First-principles data

At the PBEsol level, MgZrRh in P4/nmm shows a lowest optical phonon at the zone centre (negative if imaginary) of 91.95 cm⁻¹.
At the PBEsol level, Mg4Rh2SnGe in P-6m2 shows a lowest optical phonon at the zone centre (negative if imaginary) of 78.44 cm⁻¹.
At the PBEsol level, V2MoMn in Fm-3m shows a lowest optical phonon at the zone centre (negative if imaginary) of 251.1 cm⁻¹.
According to Stillinger-Weber (force field), CdHg₂Zn₂Te₅ in #119 has a lowest optical phonon at the zone centre (negative if imaginary) of 32.59 cm⁻¹.